Computed values

1. Pb2SnSTeSe (space group Cm): GGA-PBEsol Pb₂SnSTe₂–Pb₂SnSSe₂ mixing energy (P3m1 endmembers as reference) 13.29 meV atom⁻¹